Calculated properties

1. NaHFCl in R3m, (11-20) surface, 8.1 Å film: DFT (r2SCAN) surface energy γ 0.1 J/m²
2. lithium zinc silicide (Li2ZnSi3) in P3m1, No. 156, (11-20) facet, 8.1-Å-thick slab: DFT (PBEsol) (remark: doubtful: it includes the strain energy of another functional's geometry) surface energy γ 0.9 J/m²
3. copper tin sulfide (Cu2SnS3) in Cc, No. 9, (010) facet, 5.7-Å-thick slab: PET-OMat-S (machine-learned potential) surface energy γ 0.4 J/m²
4. α′-Ag3In in Pm-3m, No. 221, (111) facet, 9.8-Å-thick slab: r²SCAN+D4 (remark: doubtful: it includes the strain energy of another functional's geometry) surface energy γ 0.9 J/m²